r²SCAN predicts that K2Ti2O5 (C2/m) (gap: HSE06, wavelength: 589, thickness: 500) has a calculated Kane parameter Ep for the transition across the lowest direct bandgap of 0.36 eV.
r²SCAN gives DyWN3 (Pna21) (remark: 4f levels left out) a calculated Kane parameter Ep for the transition across the lowest direct bandgap of 0.31 eV.
r²SCAN+rVV10 gives LiInTe2 (Pmc21) (gap: G0W0, wavelength: 589, thickness: 500) a calculated Kane parameter Ep for the transition across the lowest direct bandgap of 1.63 eV.
r²SCAN+U predicts that TiV2O4 (Pnma) has a calculated Kane parameter Ep for the transition across the lowest direct bandgap of 0.00 eV, a calculated blueshift of the optical absorption onset from the electronic band gap of 0.22 eV, a Δn(589 nm) of 0.608 and a real refractive index (589 nm) of 2.99.